Calculated properties

## amorphous InGaZnO<sub>4</sub> with a low mass density of 4.75 g cm⁻³, O atom (bonded to 1 In, 1 Ga and 1 Zn; 3.17 Å from the defect) at an O vacancy holding one H (charge +1; as H on metal; the missing O was bonded to 2 In and 1 Ga; nearest metals Ga at 1.7 Å, In at 2.0 Å, In at 2.4 Å, Ga at 3.3 Å and Zn at 3.8 Å)
r²SCAN results
remark: such values missed their lab check; a learned potential made the glass
¹⁷O QCC (C_Q): 4.98 MHz
EFG asymmetry parameter η: 0.89